First-principles data

H loss from Ta(NH3)Br2* to give Ta(NH2)Br2* and H* on the N-terminated (10-11) facet of epsilon-TaN
functional: RPBE//rev-vdW-DF2
remark: this method puts whole depositions too far uphill
reaction energy with each species adsorbed separately: -1.18 eV

low-density a-InGaZnO4 model with ρ = 4.75 g·cm⁻³, O atom (bonded to 2 In and 2 Zn; 3.76 Å from the defect) at interstitial H (charge +1; as a hydroxyl; nearest metals In at 2.6 Å, In at 2.6 Å, Ga at 2.8 Å, Zn at 3.4 Å and In at 3.5 Å)
functional: LAK on r2SCAN geometries
remark: such values missed their lab check; a learned potential made the glass
electric quadrupole coupling constant C_Q of the O-17 nucleus: 2.46 MHz

Ge(100)-2×1 saturated with one OH and one H per dimer (OH groups aligned on one side of the row), band of the antisymmetric N-C stretch of CH3 bonded to N (mixed with the skeletal bend at Hf bonded to three N and O; 3 modes per cell) at the reacting site after the step O-H* + Hf(NMe2)4 → O-Hf(NMe2)3* + HNMe2, computational cell 1.3 nm² in area
functional: GGA-PBEsol
remark: the product may have lower forms
⟨d⟩ of the stretching bonds: 1.448 angstrom

amorphous In-Ga oxide (In:Ga = 1:1), O atom (bonded to 3 In; 2.68 Å from the defect) at an O vacancy holding one H (charge -1; as H on metal; the missing O was bonded to 2 In and 1 Ga; nearest metals In at 1.8 Å, In at 2.1 Å, Ga at 2.1 Å, In at 3.7 Å and Ga at 3.7 Å)
functional: r²SCAN
remark: such values missed their lab check; a learned potential made the glass; metals trap two of the electrons, and in HSE06 such forms are almost never as stable as charge +1
electric quadrupole coupling constant C_Q of the O-17 nucleus: 4.14 MHz
η (EFG): 0.33

α-cristobalite SiO2(101) surface with 4.9 single silanol groups per nm², Hf atom (in CHCl2HfO2; bonded to 2 O and 2 Cl, and to 2 O of the surface) of the adsorbed product of the step O-HfCl3* + HCOOH → O-HfCl2(O2CH)* + HCl (earlier: HfCl4 binds at O-H and loses Cl as HCl), θ = 0.61 nm⁻²
functional: r2SCAN+rVV10
remark: the product may have lower forms
height z (z = 0 at the top heavy atom of the adsorbate-free surface): 1.3 angstrom

surface reaction Mo(NH2)F6(ads) + H(ads) → Mo(NH2)F5(ads) + HF(ads) on Mo/N-terminated β-Mo2N(001)
functional: optB88-vdW//rev-vdW-DF2
remark: this method puts whole depositions too far uphill
reaction energy with each species adsorbed separately: 0.47 eV

H_O (one H on an O site) in amorphous In-Ga-Zn oxide with In:Ga:Zn = 2:1:3, defect charge -1, three Zn–H bonds of 1.67, 1.78 and 2.18 Å, nearest O at 2.40 Å from H
functional: r²SCAN
remark: a learned potential made the glass; this method's wavenumbers just missed their lab check
top harmonic frequency among the H vibrations: 1448 1/cm
Bader charge of H: -0.46 e

defective WZ Al0.75Sc0.25N ([V_cation] = 4.17% of cation sites, [V_N] = 4.17% of N sites, mutually compensating), zero external stress, single Al34Sc12N46 SQS cell, concerted ferroelectric switching via layered hexagonal geometry
functional: r²SCAN
remark: not checked against measurements
polarisation switching barrier: 81.1 meV per formula unit
relative energy of the reversed state (initial state = 0, dopants not redistributed): 0.3 meV per formula unit

Ru(0001), with a quarter layer of O in hcp hollows (2×2), N atom (in C3H9AlN; bonded to 3 C and Al) of reacted AlH3(NMe3) (split into C3H11AlN (on O and Ru) and H (on Ru)), coverage 0.99 per nm²
functional: RPBE ΔSCF on r2SCAN+rVV10 geometries
remark: not checked against measurements; other products may be lower; the hole is probably overscreened in this small cell
core-level N 1s binding-energy shift (relative to N bonded to 3 C and Al in gaseous AlH3(NMe3), after adding the adsorbate-free surface's work function): 0.28 eV

monoclinic HfO2 [P21/c], Cr on Hf's site, net spin 3 μB at charge -1 and 4 μB at charge -2
functional: r²SCAN
remark: one vibration describes it poorly; from an extrapolated curve; such barriers missed their lab check, and real ones can be far lower
classical e⁻ capture barrier (CCD curve crossing, q_initial = -1): 0.15 eV
electron capture barrier from Marcus theory (initial charge state -1): 0.19 eV

unsupported 6-cation-layer (001) slab cleaved from ferroelectric o-Hf0.5Zr0.5O2 (Pca21), polar along c, alternating Hf/Zr cation planes, 26 Å² surface cell with 2 NH3 added per face, faces named after the polarization direction as cut
functional: LDA on r2SCAN+rVV10 geometries
remark: not checked against measurements
ΔE_bulk of the parent phase relative to the m-phase (P21/c): 43.9 meV per cation

gas-phase reaction GaH2(iBu) → GaH2 + iBu
functional: a collision-limit estimate on CCSD(T)//PBE0-D3(BJ)
remark: not checked against measurements
upper-bound log10 k(p→∞) at 200 °C, with k in s⁻¹: -14.9
upper-bound log10 k(p→∞) at 300 °C, with k in s⁻¹: -9.0
upper-bound log10 k(p→∞) at 400 °C, with k in s⁻¹: -4.8

AlCo [Pm-3m, no. 221], free-standing (110) slab, 3.99 nm thick,, thickness of 20 atomic planes
functional: RPBE on rescaled PBEsol geometries
density of states at the Fermi level: 0.394 states/(eV atom)

dipolar dissociation (DD) channel e⁻ + SnF3Br → F⁻ + [SnF2Br]⁺ + e⁻ (gas phase)
functional: B2GP-PLYP-D3(BJ)//ωB97X-D3(BJ)
remark: not checked against measurements
0 K thermochemical limit for the reaction: 10.45 eV

substitutional indium (In_Hf) near the interface in an amorphous HfO2-on-InGaZn4O7 stack, both layers amorphous, site in the amorphous HfO2 film, 5.8 Å off interface 1, CN = 7 (O)
functional: r²SCAN
remark: one site in one model; shallow levels aren't counted
stable charge q between the valence and conduction band edges of a-InGaZn4O7: -1 e

diamond (111) slab with every top-layer C capped by a single H, band of the C-H stretch of CH bonded to three C (5 modes per cell) at the reacting site before the step C-H* + MoO2Cl2 → C-MoO2Cl* + HCl, computational cell 0.9 nm² in area
functional: r2SCAN+rVV10
harmonic wavenumber of the lowest mode in the band: 2915 1/cm
harmonic frequency ω of the band's highest-frequency mode: 2930 1/cm